DFT results

At the DFT (r2SCAN) level, Co<sub>2</sub>PdTe<sub>4</sub> (Fd-3m) shows an interband ε2 (0.5 eV) of 43, an interband ε2 (0.75 eV) of 39, an interband ε2 (1 eV) of 21, an interband ε2 (1.25 eV) of 14, an interband ε2 (1.5 eV) of 18 and an interband ε2 (2 eV) of 18.
According to DFT (r2SCAN), Ti5Co2 (C2/c) has a states at the Fermi level per eV per atom of its element (Ti 3d) of 0.47 and a states at the Fermi level per eV per atom of its element (Co 3d) of 0.26.
At the DFT (r2SCAN) level, CaScAu4Ga2 (R-3m) shows a plasma frequency of 5.62 eV, a rms Fermi velocity of 7.95 ×10⁵ m/s, a resistivity times mean free path of 12.9 ×10⁻¹⁶ Ω m², a lowest plasma frequency of 4.53 eV, a highest plasma frequency of 6.09 eV and a resistivity times mean free path along best axis of 11.2 ×10⁻¹⁶ Ω m².
According to r2SCAN+rVV10, C<sub>12</sub>H<sub>12</sub>BIN<sub>8</sub>Pb (P-1) has an electrons per atom (filled shells, I 5p) of 5.6 and a band centre from the valence band top (filled shells, I 5p) of -0.33 eV.
At the DFT (r2SCAN) level, Hf<sub>4</sub>Co<sub>4</sub>Si<sub>7</sub> (I4/mmm) shows a plasma frequency of 2.10 eV, a rms Fermi velocity of 2.48 ×10⁵ m/s, a resistivity times mean free path of 31.5 ×10⁻¹⁶ Ω m², a lowest plasma frequency of 1.70 eV, a highest plasma frequency of 2.75 eV and a resistivity times mean free path along best axis of 19.9 ×10⁻¹⁶ Ω m².
According to DFT (r2SCAN), FeNi<sub>6</sub>Cu (P-6m2) has a resistivity times mean free path along worst axis of 9.23 ×10⁻¹⁶ Ω m² and a spin polarisation of current of 68 %.
At the hybrid DFT (HSE06) level, PtC<sub>6</sub>N<sub>4</sub>H<sub>12</sub>Cl<sub>2</sub> (P-1) shows a calculated least direct gap of 4.45 eV, a calculated band gap with spin-orbit coupling of 4.29 eV and a calculated least direct gap with spin-orbit coupling of 4.37 eV.
At the DFT (r2SCAN) level, HfTaSnC (P-3m1) shows an electrons per atom (filled shells, Sn 5p) of 2.8, a band centre from the Fermi level (filled shells, Sn 5p) of -3.70 eV, an electrons per atom (filled shells, C 2p) of 3.3 and a band centre from the Fermi level (filled shells, C 2p) of -4.56 eV.
According to r2SCAN+rVV10, C<sub>15</sub>H<sub>17</sub>N<sub>3</sub>O<sub>2</sub> (P2<sub>1</sub>) has a mean Bader basin volume (C) of 9.1 Å³, a mean Bader basin volume (H) of 6.3 Å³, a mean Bader basin volume (O) of 18.2 Å³ and a mean Bader basin volume (N) of 10.4 Å³.
According to r2SCAN+rVV10, RbLiHgBr4 (P21/m) has an electron density of states mass of 0.57 m_e, an effective density of conduction states at 300 K of 1.1e+19 per cm³, a distance to the next conduction band of 0.52 eV, a hole mass of 1.3 m_e, a hole density of states mass of 3.0 m_e and an effective density of valence states at 300 K of 1.3e+20 per cm³.
At the DFT (r2SCAN) level, Mg<sub>4</sub>VPd<sub>15</sub> (P4/mmm) shows a nearest neighbours (Pd–Pd) of 2.71 Å, a nearest neighbours (V–Pd) of 2.71 Å and a nearest neighbours (Mg–Pd) of 2.77 Å.
According to DFT (r2SCAN), LaCu<sub>2</sub>Sn<sub>2</sub> (P4/nmm) has an interband ε2 (0.5 eV) of 62, an interband ε2 (0.75 eV) of 26, an interband ε2 (1 eV) of 19, an interband ε2 (1.25 eV) of 17, an interband ε2 (1.5 eV) of 17 and an interband ε2 (2 eV) of 19.